Task: estimate the ωB97M-V/SMD//B3LYP-D4 result for the first intermediate in the aqueous cleavage of the Si-O bond of Si(OH)3-OGa(OH)2(H2O) (a cluster model of a silicate of Ga) by HF2⁻ (3 further explicit waters, etchant at 1 mol/L, associative path; at this point: adduct).
Answer: Wiberg bond order (WBO) of the silicon–oxygen bond to the leaving group 0.74, IAO charge on the central Si atom 1.89 e, IAO atomic charge on the departing O atom -1.02 e and Wiberg bond index (WBI) for the new Si-F bond 0.40